[rev-vdW-DF2] MoCl2 adsorbate on a Mo/Si-terminated (110) slab of tetragonal MoSi2: shortest Mo–Si bond length between adsorbate and surface = 2.35 Å, shortest Mo_ads–Mo_surf distance = 2.96 Å, shortest Cl–Mo bond length between adsorbate and surface = 2.56 Å, r(Mo–Cl) within the adsorbate = 2.38 Å